First-principles data

Li4O4Pb [#63]
functional: r2SCAN shifted to the HSE06 gap
n_a(589 nm): 2.07
refractive index along the b axis at 589 nm: 1.97
RI at 589 nm (along c): 2.01

Hf2Ni4Sb4Ti [#121]
functional: r2SCAN shifted to the HSE06 gap
ordinary refractive index at 589 nm: 4.98
RI at 589 nm (along c): 4.68

C28H30N4O14S2 [#2]
functional: r2SCAN+rVV10 shifted to the HSE06 gap
n (λ = 589 nm, E at 46° to a): 1.61
589 nm refractive index along an indicatrix axis inclined at 34° to b: 1.78
refractive index (589 nm, 25° from c): 1.92

CaO7P2V [#14]
functional: r2SCAN+U shifted to the HSE06 gap
refractive index at 589 nm approximately along c*: 1.68
n (λ = 589 nm, E at 7° to a): 1.70
refractive index along the b axis at 589 nm: 1.71

augelite Al2H3O7P
functional: r2SCAN shifted to the HSE06 gap
refractive index along the b axis at 589 nm: 1.55
n_a(589 nm): 1.56
refractive index at 589 nm normal to the ab plane: 1.57
experiment: refractive index = 1.58 (augelite, at 589 nm, birefringent, single value)

CeCl2F2 [#65]
functional: r2SCAN+rVV10 shifted to the HSE06 gap
n_a(589 nm): 2.90
refractive index along the b axis at 589 nm: 2.32
RI at 589 nm (along c): 2.02

C10H10CuN2O4 [#2]
functional: r2SCAN+rVV10 shifted to the HSE06 gap
589 nm refractive index along an indicatrix axis inclined at 37° to b: 1.53
n (λ = 589 nm, E at 32° to a): 1.67
refractive index (589 nm, 31° from c): 1.81

ClPoSb [#156]
functional: r2SCAN+rVV10 shifted to the HSE06 gap
ordinary refractive index at 589 nm: 4.80
RI at 589 nm (along c): 3.67